DFT results

## clean rhodium (111) surface, reaction Hf(NMe2)4 → C8H23HfN4* + H* (by C-H scission; Hf(NMe2)4 = tetrakis(dimethylamido)hafnium) at a full inhibitor layer of butanethiol (bound by BuSH → C4H9S* + ½ H2; 7.0 per nm²), cell footprint 0.99 nm², gas pressure set to 10 Pa
transition-state theory on optB88-vdW//r2SCAN+rVV10 results
remark: not checked against measurements; a surface atom is drawn up, over an unknown barrier; from a constrained structure, not a true saddle; its electronic state is in doubt; r2SCAN+rVV10's magnetism here may be an artefact; with estimated vibrations
common logarithm of the forward reaction rate coefficient (per second, from the adsorbed state) at 250 °C: -61.9

## F-terminated amorphous Al$_2$O$_3$ (7.2 F nm⁻²), reaction Hf(OtBu)4 → Hf(OtBu)3* + OtBu* (Hf(OtBu)4 = tetrakis(tert-butoxo)hafnium), cell footprint 2.22 nm², gas pressure set to 10 Pa
transition-state theory on rev-vdW-DF2//r2SCAN+rVV10 results
remark: this method missed its lab check on sticking probabilities; a higher saddle may lie on the way; an unconfirmed saddle; one patch of a glass that a learned potential made; the slab has a lower form; with estimated vibrations
log10 of the rate constant of the reverse reaction in s⁻¹ at 250 °C: -1.3
log10 of the reaction probability per surface collision at 250 °C: 0.0